LDA on PBEsol geometries run on nickel monosilicide in Pnma, randomly distributed substitutional Si on Ni sites, 24% of Ni sites, equivalent to 12.0 per 100 total lattice sites (remark: many defects may have changed form on relaxing; a cell changed shape, which a film might not allow) finished: N(E_F) = 0.35 states/(eV atom)
rev-vdW-DF2 run on C2H5(a) → CH3(a) + CH2(a), CoSi(100), Co/Si termination (remark: this method missed its lab check) finished: E_a from the adsorbed reactant = 1.32 eV
HSE06 on r2SCAN geometries run on amorphous In-Ga-Zn oxide (In:Ga:Zn = 3:1:2), O atom (bonded to 3 In; 3.82 Å from the defect) at an O vacancy holding one H (charge -1; as H on metal; the missing O was bonded to 2 In and 2 Zn; nearest metals In at 1.3 Å, In at 1.7 Å, In at 2.8 Å, Zn at 3.8 Å and Ga at 3.8 Å) (remark: such values missed their lab check; a learned potential made the glass; metals trap two of the electrons, and in HSE06 such forms are almost never as stable as charge +1) finished: C_Q(¹⁷O) = 5.10 MHz
r2SCAN+rVV10 with HSE06 band edges run on gallium(III) antimonide-I, point defect Cu_i, growth conditions chosen to minimise the dopant's formation energy, Cu chemical potential -0.02 eV referenced to the element (remark: an unsure finite-size correction; a lower state may be missing; not checked against measurements) finished: defect formation energy at the valence band maximum (q = +1) = 1.06 eV, midgap formation energy = 1.50 eV